Within GGA-PBEsol, FePI (#31) (+2% uniaxial strain along [010]) is found to have a softest optical mode frequency at q = 0 (negative if unstable) of 108.9 cm⁻¹. Within SCAN, ScYN2 (#123) is found to have a softest optical mode frequency at q = 0 (negative if unstable) of -142.9 cm⁻¹. CdHgZn2S4 (P3m1) was studied in Stillinger-Weber (force field), where its softest optical mode frequency at q = 0 (negative if unstable) equals 52.89 cm⁻¹. Within PET-MAD-S 1.6+D3(BJ) (machine-learned potential), Ga4TeSe2S (P3m1) is found to have a softest optical mode frequency at q = 0 (negative if unstable) of 19.13 cm⁻¹. Ga3Al3AsSb5 (P3m1) was studied in PET-OMAD-S (machine-learned potential), where its softest optical mode frequency at q = 0 (negative if unstable) equals 29.71 cm⁻¹. Experiment gives unstrained BaO2 (I4/mmm) a refractive index of 1.85 (at 589 nm, greatest principal value). Within GGA-PBE, tetragonal BaO2 (I4/mmm) (+2% biaxial strain in the (110) plane) is found to have a softest optical mode frequency at q = 0 (negative if unstable) of 65.36 cm⁻¹, a one-third of the trace of the high-frequency dielectric tensor of 3.478 and a zero-frequency electronic refractive index (directional average) of 1.865. ordered AlP0.5As0.5 (#160) (+3% uniaxial strain along [0001], other dimensions held) was studied in GGA-PBEsol, where its softest optical mode frequency at q = 0 (negative if unstable) equals 90.68 cm⁻¹ and its one-third of the trace of the high-frequency dielectric tensor equals 9.042. AuZr2 (#139) was studied in r²SCAN, where its softest optical mode frequency at q = 0 (negative if unstable) equals 86.21 cm⁻¹. ZrAlCN (#123) was studied in PET-OMAD-S (machine-learned potential), where its softest optical mode frequency at q = 0 (negative if unstable) equals 98.11 cm⁻¹. Within rigid-ion Morse (force field), ZrFe2BaO6 (#146) is found to have a softest optical mode frequency at q = 0 (negative if unstable) of 120.5 cm⁻¹. Within r²SCAN, BiPt (#194) (on the lattice of MnBi) is found to have a softest optical mode frequency at q = 0 (negative if unstable) of 54.91 cm⁻¹. ordered In0.5Ga0.5Sb (#156) was studied in PBEsol+D3(BJ), where its softest optical mode frequency at q = 0 (negative if unstable) equals 28.13 cm⁻¹. c-ZrO2 was studied in vdW-DF-cx, where its softest optical mode frequency at q = 0 (negative if unstable) equals 264.4 cm⁻¹. Sc2PBr (#123) (at 8 GPa) was studied in PET-MAD-S 1.6 (machine-learned potential), where its softest optical mode frequency at q = 0 (negative if unstable) equals 87.10 cm⁻¹. A 2D sheet of CdI2 was studied in PET-OMat-S (machine-learned potential), where its softest optical mode frequency at q = 0 (negative if unstable) equals 45.61 cm⁻¹. AlIn2N2As (#44) was studied in DFT-LDA, where its softest optical mode frequency at q = 0 (negative if unstable) equals 102.8 cm⁻¹. ordered CdS0.5Se0.5 (#115) was studied in PET-MAD-S 1.6 (machine-learned potential), where its softest optical mode frequency at q = 0 (negative if unstable) equals 48.11 cm⁻¹. Within rigid-ion Morse (force field), ordered Zr0.5Ti0.5O2 (#65) (+0.8% biaxial strain in the (100) plane) is found to have a softest optical mode frequency at q = 0 (negative if unstable) of 177.3 cm⁻¹. Within PET-OMat-S (machine-learned potential), PdPt3Si4 (#6) is found to have a softest optical mode frequency at q = 0 (negative if unstable) of 10.77 cm⁻¹. ordered AlSe0.5S0.5 (#160) (on the lattice of Ga2SeS) was studied in PET-OMat-S+D3(BJ) (machine-learned potential), where its softest optical mode frequency at q = 0 (negative if unstable) equals 31.36 cm⁻¹. SrRbI3 (#62) was studied in PET-OMAD-S+D3(BJ) (machine-learned potential) (remark: doubtful: it relaxed to a cell whose proportions differ from the given one's by over 8%), where its softest optical mode frequency at q = 0 (negative if unstable) equals 19.55 cm⁻¹. Within Stillinger-Weber (force field), HgCd2S3 (#119) (+1% biaxial strain in the (001) plane) is found to have a softest optical mode frequency at q = 0 (negative if unstable) of 81.38 cm⁻¹. A 2D sheet of ordered TlCl0.5I0.5 was studied in GGA-PBE, where its softest optical mode frequency at q = 0 (negative if unstable) equals -37.45 cm⁻¹. Within PBE+D3(BJ), ordered Zr0.5Ti0.5S2 (#164) is found to have a softest optical mode frequency at q = 0 (negative if unstable) of 39.45 cm⁻¹. RbLiCu2Te2 (P-3m1) was studied in PET-OMAD-S (machine-learned potential), where its softest optical mode frequency at q = 0 (negative if unstable) equals 30.77 cm⁻¹. In3GaSe4 (P3m1) was studied in PBE+D3(BJ), where its softest optical mode frequency at q = 0 (negative if unstable) equals 17.43 cm⁻¹. AsPO5 (Cc) was studied in MACE-MPA-0 (machine-learned potential), where its softest optical mode frequency at q = 0 (negative if unstable) equals 64.01 cm⁻¹. Within rigid-ion Morse (force field), Ruddlesden-Popper Ba2SnO4 (I4/mmm) (-1.2% biaxial strain in the (001) plane) is found to have a softest optical mode frequency at q = 0 (negative if unstable) of 88.05 cm⁻¹. Within GGA-PBE, a 2D sheet of HfSTe (+2% biaxial strain in its plane) is found to have a softest optical mode frequency at q = 0 (negative if unstable) of 83.33 cm⁻¹. Ga3BIn (Pm-3m) was studied in MACE-MPA-0 (machine-learned potential), where its softest optical mode frequency at q = 0 (negative if unstable) equals -34.54 cm⁻¹. ZB InP (+1.6% uniaxial strain along [001]) was studied in PBE+D3(BJ), where its softest optical mode frequency at q = 0 (negative if unstable) equals 293.0 cm⁻¹. Within MACE-MPA-0 (machine-learned potential), HfSnSi2O8 (#6) is found to have a softest optical mode frequency at q = 0 (negative if unstable) of 109.1 cm⁻¹.